DFT results

a-SiO2 with CH3 bonded to surface Si at 4.1 groups/nm², surface C atom (bonded to 3 H; 1.0 Å below the adsorbate-free surface's top heavy atom) beside reacted OH (bonded to the surface, from which CH3 came loose), adsorbate coverage of 0.69 per nm² by r2SCAN+rVV10 (remark: one small patch, and a learned potential made the glass; other products may be lower) → C-H bond distance 1.08 Å
bare α-Al2O3 (0001) substrate, C atom (bonded to H and 2 C) of intact adsorbed pyrrole, adsorbate coverage of 0.73 per nm² by r2SCAN+rVV10 → C-H bond distance 1.08 Å, shortest C–C bond length 1.37 Å, max. C-C bond distance 1.44 Å, height z (z = 0 at the top heavy atom of the adsorbate-free surface) 2.8 Å
Cu(111) (clean surface), C atom (bonded to H, N and 2 C; one of 2 alike) of intact adsorbed SiH3(NiPr2), adsorbate coverage of 1.14 per nm² by r2SCAN+rVV10 (remark: at best metastable, as a reacted form is lower) → C-H bond distance 1.10 Å, C-N bond distance 1.48 Å, shortest C–C bond length 1.52 Å, max. C-C bond distance 1.53 Å, height z (z = 0 at the top heavy atom of the adsorbate-free surface) 3.2 Å
Mo(110) (clean surface), C atom (bonded to 3 H and In; one of 2 alike) of intact adsorbed InMe3, adsorbate coverage of 0.89 per nm² by r2SCAN+rVV10 (remark: partly dissociated, with a bond stretched by over 18%; at best metastable, as a reacted form is lower) → C-H bond distance 1.09 Å, C-In bond distance 2.19 Å, height z (z = 0 at the top heavy atom of the adsorbate-free surface) 3.6 Å
Ru(0001) surface with a monolayer of hydrogen adsorbed at fcc hollow sites, C atom (in C8H25N4Ti, which has no bond to the surface; bonded to 3 H and N; one of 8 alike) of reacted Ti(NMe2)4 (turned into C8H25N4Ti (with H from the slab, with no bond to the surface)), adsorbate coverage of 0.99 per nm² by r2SCAN+rVV10 (remark: other products may be lower) → C-H bond distance 1.09 Å, C-N bond distance 1.48 Å, height z (z = 0 at the top heavy atom of the adsorbate-free surface) 3.7 Å
Ir(111) (clean surface), C atom (in CH3In; bonded to 3 H and In) of reacted InMe3 (split into CH3In (on Ir) and 2 × CH3 (on Ir)), adsorbate coverage of 0.98 per nm² by r2SCAN+rVV10 (remark: other products may be lower) → C-H bond distance 1.09 Å, C-In bond distance 2.14 Å, height z (z = 0 at the top heavy atom of the adsorbate-free surface) 4.3 Å
fluorinated monoclinic HfO2(-111), with 18.3 F per nm², C atom (bonded to 3 H and N; one of 2 alike) of intact adsorbed SiMe3(NMe2), coverage 0.76 per nm² by r2SCAN+rVV10 (remark: the surface is metastable, as it has a lower form; a bond of the surface opens) → C-H bond distance 1.09 Å, C-N bond distance 1.50 Å, height z (z = 0 at the top heavy atom of the adsorbate-free surface) 2.0 Å
bare, unpassivated (001) surface of the C54 polymorph of TiSi2, C atom (bonded to H, 2 C and Mg, and to Ti of the surface) of intact adsorbed MgCp2, adsorbate coverage of 0.64 per nm² by r2SCAN+rVV10 (remark: the thin slab distorts; the surface is metastable, as it has a lower form; partly dissociated, with a bond stretched by over 18%) → C-H bond distance 1.10 Å, bonded C–C distance 1.43 Å, C-Mg bond distance 2.52 Å, adsorbate–surface C–Ti bond length 2.49 Å, height z (z = 0 at the top heavy atom of the adsorbate-free surface) 2.5 Å
gaseous triethoxyarsine (As(OEt)3), C atom (bonded to 3 H and C; one of 3 alike), isolated molecule by r2SCAN+rVV10 → C-H bond distance 1.09 Å, bonded C–C distance 1.51 Å
clean amorphous InGaZnO4 surface, C atom (in CH3AlCl; bonded to 3 H and Al) of reacted AlMe2Cl (split into CH3AlCl (on O) and CH3 (on O)), adsorbate coverage of 0.86 per nm² by r2SCAN+rVV10 (remark: one small patch, and a learned potential made the glass; other products may be lower) → C-H bond distance 1.09 Å, C-Al bond distance 1.93 Å, height z (z = 0 at the top heavy atom of the adsorbate-free surface) 1.6 Å
amorphous Si3N4 slab terminated by NH2 (4.3 nm⁻²) and NH (4.3 nm⁻²), C atom (bonded to 3 H and N; one of 8 alike) of intact adsorbed Mo(NMe2)4, adsorbate coverage of 0.86 per nm² by r2SCAN+rVV10 (remark: one small patch, and a learned potential made the glass; the surface is metastable, as it has a lower form; partly dissociated, with a bond stretched by over 18%; a bond of the surface opens) → C-H bond distance 1.09 Å, C-N bond distance 1.48 Å, height z (z = 0 at the top heavy atom of the adsorbate-free surface) 0.8 Å
Si(100)-(2×1), with one H on each dimer atom, C atom (in CH3; bonded to 3 H, and to Si of the surface) of reacted CH2 (turned into CH3 (with H from the slab, on Si)), coverage 0.85 per nm² by r2SCAN+rVV10 (remark: other products may be lower) → C-H bond distance 1.09 Å, adsorbate–surface C–Si bond length 1.89 Å, height z (z = 0 at the top heavy atom of the adsorbate-free surface) 1.8 Å